First-principles data

[HSE06] α-quartz silicon(IV) oxide, Cu-C pair (Cu(i)–C(O)), charge +2, spin 1/2, about C1 symmetry, nucleus: O with 2 Si at 1.69 to 1.70 Å and 1 Cu at 1.89 Å, 3.24 Å from the atom with the most spin (remark: may be spin-contaminated): a_iso(¹⁷O) = 17.5 MHz, ¹⁷O anisotropic HFCC A_aniso (A∥ = A_iso + 2A_aniso) = 4.96 MHz, oxygen-17 quadrupole coupling constant (QCC) = 5.66 MHz, EFG asymmetry parameter η = 0.31, local spin population from Voronoi analysis = -0.023 electrons, s-projected spin magnetization within the atom's PAW sphere = -0.002 electrons
[rev-vdW-DF2] (001) face of bare monoclinic HfO2, ordered monolayer of the sulfonic acid C6H6O3S (R-SO3H → RSO3* + H*, R = phenyl, H* on a surface anion), surface density 2.53 molecules per nm², 2 in each cell (remark: this kind of calculation missed its lab check; includes a rearrangement of the surface): monolayer thickness (top atom of the uncoated surface to top atom of the molecules, excluding H) = 4.2 Å